Simulation summary

The etch step (*O)SiF3 + H2O(g) → *OH + SiF3(OH)(g) (H2O breaking the last Si-O back bond; once the site has reacted with 2 HF) on α-cristobalite SiO2(101) with 4.9 NH2 per nm² (1.63 nm² cell) was studied in HSE06-D3(BJ)//r2SCAN+rVV10 with a CCSD(T) cluster correction (remark: r2SCAN+rVV10 missed its lab check on barriers; the surface is metastable, as it has a lower form), where its intrinsic activation barrier (referenced to the adsorbed reactants) equals 1.41 eV, its TS energy relative to isolated reactants equals 0.95 eV, its reverse activation energy relative to the adsorbed products equals 1.18 eV and its overall energy barrier (largest increase from any state to a subsequent one, including desorption) equals 1.41 eV.